DFT results

We ran r²SCAN+U on Fe-langasite Sr3Fe3TaSi2O14 (remark: the magnetic order is undecided) and found that its maximum atomic magnetic moment μ_max is 3.82 Bohr magnetons, its volume magnetization μ0M is 0.19 T and its lowest energy among non-FM spin configurations, referenced to FM is -22 meV per magnetic atom. When Zn3Al2Te6 (R3) is calculated with first-order quasi-harmonic phonons in HSE06 (with r²SCAN's k-mesh correction), the HSE06 share of the thermal expansion from γ > 0 modes offset by γ < 0 modes at 300 K is 1 %.